First-principles data

With r²SCAN, we obtain for PdCu3Au (space group Cm) (at 8 GPa) a density of states N(E) averaged over approximately EF ± 0.2 eV of 0.298 states/eV per atom. With r²SCAN, we obtain for cubic LiHfPd2 (space group Fm-3m) (on the lattice of MgHfPd2) a density of states N(E) averaged over approximately EF ± 0.2 eV of 0.579 states/eV per atom, a Fermi-surface average of vF of 6.165 10⁵ m/s, a VRH shear modulus G of 18.53 GPa, an E_VRH of 52.21 GPa, an elastic stiffness c11 of 108.5 GPa and an elastic stiffness c12 of 88.68 GPa.